the RPA on a reaction (on r²SCAN's orbitals) run on Y2SiSe (Cmcm, No. 63), reaction: uptake_O2 finished: exothermicity of O2 uptake (RPA) = 11.94 eV per molecule